Computed values

HSE06-D3(BJ)//r2SCAN+rVV10 run on bare β-Si3N4(0001), reaction AlMe2* → AlMe* + Me* (further dissociation; following AlMe3 → AlMe2* + Me*; the grafted Al is bonded to three N and one Si of the surface), 1.50 nm² cell (remark: not checked against measurements; a ligand had already left the adsorbed group, unlike in the equation; a lower path may exist; the starting fragment isn't quite the equation's) finished: barrier height ΔE‡ = 1.25 eV, reverse barrier height = 0.85 eV
ωB97M-V/C-PCM//B3LYP-D4 run on attack by the O atom of aqueous NH2OH on Ga2O3 (modeled by the Ga(OH)2(H2O)-OGa(OH)2(H2O) cluster) with rupture of the Ga–O bond, extra explicit waters: 3, etchant: 1 M, path: new group binds to the metal first (remark: this method missed its lab check; the metal has fewer neighbors than in many solids, so may react far more easily than its film; the metal may hold too few waters; ωB97M-V's barriers on metals are below measured ones; forms with a further bridge, which can be much lower, were left out) finished: activation free energy at 25 °C (largest rise from the reactants or any earlier minimum) = 32.2 kJ mol⁻¹, base-10 logarithm of the per-bond Eyring rate in s⁻¹ at 25 °C and an etchant concentration of 1 mol L⁻¹ = 7.2
harmonic transition-state theory on optB88-vdW//rev-vdW-DF2 run on the reaction Mo((CH3)3CN)2(N(CH3)2)2* → Mo((CH3)3CN)(N(CH3)2)2* + (CH3)3CN* on Mo(321) precovered with 16.2 B per nm², 1.67 nm² cell (remark: the same calculation in rev-vdW-DF2 missed its lab check on clean surfaces' barriers; an adsorbed state may be short-lived; the barrier may be far too high, as the path may not begin at the reactant's lowest pose; the surface itself rearranges; only an estimate, as no saddle converged; may be too fast, as any rise to the separated fragments isn't counted) finished: log10 of the rate constant of the forward reaction in s⁻¹ at 200 °C = 5.4, log10 of the rate constant of the forward reaction in s⁻¹ at 300 °C = 6.7, log10 of the rate constant of the forward reaction in s⁻¹ at 400 °C = 7.5
r2SCAN on HSE06 geometries run on rutile SnO2 [P42/mnm], Hg on Sn's site, charge +1, spin 1/2, about C2h symmetry, nucleus: Sn with 6 O at 2.03 to 2.07 Å, 2.04 Å from the atom with the most spin, mean of 2 alike finished: integrated spin magnetization in the atom's Voronoi volume = -0.001 electrons
rev-vdW-DF2 run on reaction C2H2* → 2 CH* on Ru/Si-terminated CsCl-type RuSi(110) precovered with 14.4 Si per nm², supercell area of 0.97 nm² (remark: the barrier may be too high, as the path starts above the reactants' lowest state; the surface itself rearranges) finished: length of the breaking C-C bond at the TS = 2.54 Å, transition-state imaginary-mode wavenumber with immobile slab atoms, sign dropped = 320 1/cm, net atomic Bader charges summed over the adsorbate in the transition state = -3.07 e, zero-point energy correction to the forward activation energy = -0.08 eV
DFT (r2SCAN) run on amorphous In-Zn oxide (In:Zn = 2:1), O atom (bonded to 3 In and 1 Zn; 3.15 Å from the defect) at an O vacancy (charge 0; the missing O was bonded to 3 In; nearest metals In at 1.6 Å, In at 2.0 Å, In at 2.1 Å, Zn at 3.6 Å and Zn at 3.6 Å) (remark: such values missed their lab check; a learned potential made the glass) finished: ¹⁷O quadrupole coupling constant (C_Q) = 3.63 MHz, EFG asymmetry parameter η = 0.11
DD-r2SCAN run on bixbyite diindium trioxide, Zn substitutional on In, In site, CN = 6 (O), d_avg = 2.19 Å, M = 2 μB (q = +1), 1 μB (q = 0) (remark: the same atoms are lower as another defect; such values missed their lab check) finished: vertical emission energy for radiative capture of an electron by the defect in charge state +1 = 1.19 eV, vertical absorption energy for exciting an electron from the defect at charge 0 to the conduction band = 3.33 eV
hybrid DFT (HSE06) run on AlN (aluminium nitride), Ga substitutional on Al complexed with a vacant Al site, charge 0, spin 3/2, about Cs symmetry, nucleus: Al with 4 N at 1.87 to 1.89 Å, 1.88 Å from the atom with the most spin, mean of 2 alike finished: ²⁷Al nuclear quadrupole coupling constant (NQCC) = 3.00 MHz, EFG asymmetry parameter η = 0.88, integrated spin magnetization in the atom's Voronoi volume = 0.003 electrons, s contribution to the site's PAW-sphere spin magnetisation = -0.002 electrons, p-orbital spin population in the atom's PAW sphere = -0.003 electrons, Nd↑ − Nd↓ in the atom's PAW sphere = 0.004 electrons
DFT (r2SCAN) run on 4H-carborundum [P63mc], Al substitutional on Si complexed with an Al substitutional on Si, ground-state configuration in each charge state (remark: the spin is unsure; not checked against measurements) finished: algebraically smallest eigenvalue of Pij, the elastic dipole tensor, in the 0 charge state (positive if the crystal expands) = 5.9 eV, intermediate eigenvalue of the elastic dipole tensor in charge state 0 (positive for lattice expansion) = 8.2 eV, largest principal value of the elastic dipole tensor in charge state 0 (positive for lattice expansion) = 15.9 eV
DFT-PBEsol run on (Y, P) co-doped rutile TiO2 with 1 Y and 1 P on Ti sites in 16 formula units, configuration: lowest energy found, geometry: stress-free, space group: P1, axes: ideal rutile with a ≤ b, single domain, 0 K, fixed strain (remark: the same calculation in r2SCAN+rVV10 missed its lab check; the rutile cell can't hold a distortion that may lower it; the cell is polar, so this may be a frozen ferroelectric's response; undoped rutile TiO2 comes out much too soft) finished: isotropic average of the static dielectric tensor = 205, static dielectric tensor component εaa = 155, static dielectric constant along b = 179, total (ionic + electronic) dielectric constant in the c direction = 282
DLPNO-CCSD(T)/CBS//B3LYP-D4 plus ωB97M-V/SMD solvation run on attack of HF(aq) that breaks the Si–N bond of Si(OH)3-NH2 (a cluster representing silicon nitride), 1 explicit waters beyond the reactants, c(etchant) = 1 mol/L, associative (remark: this method missed its lab check; another of the molecules may react from a side branch more easily; ωB97M-V's Si-N barriers are far below those from measured etch rates) finished: activation free energy at 25 °C (largest rise from the reactants or any earlier minimum) = 39.8 kJ mol⁻¹, base-10 logarithm of the per-bond Eyring rate in s⁻¹ at 25 °C and an etchant concentration of 1 mol L⁻¹ = 5.8
DFT (r2SCAN) run on amorphous In-Zn-O with In:Zn = 1:1, Zn atom (with a share of the trapped electrons; neighbours O at 1.98, 2.01 and 2.03 Å; nearest metal In at 2.61 Å; 2.52 Å from the defect) at interstitial H (charge -1; as a hydroxyl; nearest metals Zn at 2.3 Å, In at 2.5 Å, Zn at 2.5 Å, Zn at 2.7 Å and In at 3.0 Å) (remark: such values missed their lab check; a learned potential made the glass; it may ionize in a larger cell; metals trap two of the electrons, and in HSE06 such forms are almost never as stable as charge +1; includes a lasting rearrangement of the glass) finished: ⁶⁷Zn quadrupolar coupling constant C_Q = 13.0 MHz, EFG asymmetry parameter η = 0.81
PBEsol ΔSCF on r2SCAN+rVV10 geometries run on clean monoclinic HfO2(001) slab, N atom (bonded to N) of intact adsorbed N2, adsorbed at an areal density of 0.95/nm² (remark: its lab check passed, but had no case like this; the surface is metastable, as it has a lower form; less sure, as electrons probably drifted into a level that the hole pulls down) finished: BE(N 1s) relative to E_vac of the surface prior to adsorption (single-line experimental calibration) = 407.58 eV
r2SCAN+rVV10//rev-vdW-DF2 run on CH3CH(CH3)OH on the (0001) surface of ruthenium precovered with 5.9 chlorine atoms per nm², supercell area of 1.02 nm² (remark: the same calculation in rev-vdW-DF2 missed its lab check on clean surfaces) finished: chemisorption or physisorption energy (negative if bound) = -1.18 eV, shift in adsorption energy vs. the clean surface (positive if weaker) = -0.08 eV
DD-RSH-CAM run on rhombohedral dibismuth tritelluride [R-3m], Ar interstitial finished: shortest Ar–Te bond length, q = 0 = 3.16 Å
HISS run on low quartz (silicon(IV) oxide), B substitutional on Si complexed with a P substitutional on Si, total magnetization (μB): 1 for q = -1, 0 for q = -2, metastable minimum for q = -1 (remark: one charge is never the lowest (negative U); the pair isn't bound at some charges) finished: generalized coordinate change ΔQ, charge states -1/-2 = 7.96 amu^½ Å, largest shift in atomic position between the relaxed -1 and -2 charge states = 1.35 Å
r2SCAN+rVV10 on rescaled rev-vdW-DF2 geometries run on Ir substituting for one Si atom at a depth of 1.9 Å in Si-terminated NbSi2(10-12) (remark: the same calculation in rev-vdW-DF2 missed its lab check on pure metals) finished: ΔE_sub (Ir from Ir(s), Si to Si(s)) = 0.94 eV, energy of segregation from the corresponding site 4.1 Å deep to this site (negative if favorable) = -0.59 eV
HSE06 + one-dimensional multiphonon theory run on rutile germanium(IV) oxide [P42/mnm], Au substitutional on Ge, total magnetization (μB): 0 for q = +1, 1 for q = 0, metastable minimum for q = 0 (remark: the carrier changes its orbital on the way; other routes probably dominate; such values missed their lab check badly, and real capture can be far faster) finished: direct MPE hole capture cross section at room temperature (initial charge 0) = 7.4e-24 cm², direct MPE hole capture cross section at 150 K (initial charge 0) = 6.7e-24 cm², direct MPE hole capture cross section at 450 K (initial charge 0) = 1.1e-23 cm², direct multiphonon rate coefficient for hole capture at room temperature into the defect with initial charge q = 0 = 7.6e-17 cm³/s, apparent activation energy Eσ for hole capture at charge 0, from the cross-section near 300 K = 0.02 eV
PBEsol on r2SCAN geometries run on NiAl [Pm-3m], Sb migration by the vacancy mechanism, starting from Sb on Ni's site and a vacancy of Ni, whose lowest pair has Sb moved to Al's site (remark: not checked against measurements; may not be converged with the cell's size; the host rearranges differently round the pair and the lone vacancy) finished: solute–vacancy binding energy (positive = attractive) = 0.64 eV
r2SCAN+rVV10 run on H-terminated Ge(111) (one H per surface Ge atom), gain peak (mostly the symmetric C-H stretch of CH3 bonded to Si) in the infrared difference spectrum (after less before, reacting groups only, field normal to the surface, 20 cm-1 line width) of the step Ge-H* + SiMe3(NMe2) → Ge-SiMe3* + HNMe2, 1.2 nm² surface cell (remark: the product may have lower forms) finished: vibrational frequency in the harmonic approximation = 3005 1/cm
hybrid DFT (HSE06) run on HfZrO4 [P21], interstitial Cr, an ordered alloy, with the pure elements as reservoirs (remark: a lower state may be missing; a hybrid suits this metal reservoir poorly; not checked against measurements) finished: charge-state -1 formation energy (EF at the VB maximum) = 9.55 eV, charge-state -2 formation energy (EF at the VB maximum) = 14.65 eV
HSE06-D3(BJ)//r2SCAN+rVV10 with a CCSD(T) cluster correction run on fully OH-capped Si(111) (1:1 ratio of OH to top-layer Si), etch step (*Si)3Si(OH) + HCl(g) → (*Si)3SiCl + H2O(g) (HCl replacing OH), cell area 1.15 nm² (remark: not checked against measurements; a proton is already shared or passed in the adsorbed state) finished: E_ads = E(surface + reactant) − E(surface) − E(reactant) = -0.35 eV
PBEsol on HSE06 geometries run on monoclinic ZrO2 [P21/c], Ta on Zr's site next to Y on Zr's site, charge -1, spin 1/2, about C1 symmetry, nucleus: O with 3 Zr at 2.12 to 2.30 Å and 1 Ta at 2.19 Å, 2.19 Å from the atom with the most spin finished: ¹⁷O hyperfine coupling (Axx + Ayy + Azz)/3 = 0.95 MHz, axial component of the ¹⁷O hyperfine tensor, (A∥ − A_iso)/2 = -3.34 MHz, CQ(¹⁷O) = -1.26 MHz, integrated spin magnetization in the atom's Voronoi volume = 0.037 electrons
r2SCAN+rVV10//rev-vdW-DF2 run on decomposition of MoBr4* to MoBr3* + Br* over silicon-terminated Mo3Si(110) with preadsorbed iodine (5.9 atoms/nm²), supercell area of 1.35 nm² (remark: the same calculation in rev-vdW-DF2 missed its lab check on clean surfaces' barriers; the clean surface was searched harder than the layer; it binds differently on the clean surface) finished: ΔΔE_TS (covered − clean, each vs. gas phase) = 3.30 eV